First-principles data

[PET-MAD-S 1.6 (machine-learned potential)] Al₂Ga₄In₆As₉N₃ (P3m1): formation energy = -0.20 eV per atom
[SevenNet-l3i5 (machine-learned potential)] Ir₆YLuB₄ (P6/mmm): formation energy = -0.68 eV per atom
[DFT (PBEsol)] ZnMg₃Cd₄Te₈ (I4̄m2): formation energy = -0.54 eV per atom
[PET-OMat-S (machine-learned potential)] NiPtGe (Pmmn): formation energy = -0.27 eV per atom
[MACE-MPA-0 (machine-learned potential)] CuNi₄Co (Cm): formation energy = 0.03 eV per atom
[DFT (PBE)] Bi₂ZrCa (R3̄m): formation energy = -0.56 eV per atom
[DFT (LDA)] Ta₂AgLiO₆ (R32): formation energy = -2.60 eV per atom
[DFT (r2SCAN)] BiPt₄La₄Sb₃ (P4̄3m): formation energy = -1.26 eV per atom
[DFT (PBE)] NbSiC₂ (P3m1): formation energy = 0.10 eV per atom
[MACE-MPA-0 (machine-learned potential)] Hf₂Ti₃C₂N₃ (Cm): formation energy = -1.48 eV per atom
[r2SCAN+rVV10] LuCsS₂ (R3̄m) (remark: doubtful: it includes the strain energy of another functional's geometry): formation energy = -2.16 eV per atom
[DFT (r2SCAN)] alpha-cristobalite SiO2 (P41212) (remark: doubtful: it includes the strain energy of another functional's geometry): formation energy = -3.05 eV per atom [experiment: formation enthalpy = -909.5 kJ/mol (α-cristobalite, 298 K)]